Computed values

DD-PBE0 on HSE06 geometries predicts that P on C's site next to Sc on Si's site in 4H-SiC (space group P63mc) (4H polytype, charge +1, spin 1/2, on the quasi-cubic site of C and the quasi-cubic site of Si, about Cs symmetry, nucleus: Si with 4 C at 1.87 to 1.89 Å, 4.48 Å from the atom with the most spin, mean of 2 alike) (remark: the isotropic part lacks core polarization) has a ²⁹Si a_iso of -5.06 MHz and an anisotropic ²⁹Si hyperfine constant b (A∥ = a + 2b) of -2.50 MHz.